freestanding (101)-oriented tetragonal HfO2 (P42/nmc) thin film with a thickness of 6 cation layers, bare slab with 1 Mg replacing surface-layer Hf and 1 oxygen vacancy per 45 Å² in-plane cell, indices in the 3.6 × 3.6 × 5.2 Å basis by LDA on r2SCAN+rVV10 geometries (remark: not checked against measurements; includes the doped film's leaving its phase) => solution energy (taking up rock-salt MgO and giving off monoclinic HfO2) -0.560 eV per Mg, change in vacuum-level discontinuity on dopant incorporation (surface near the dopants minus remote surface) 1.79 eV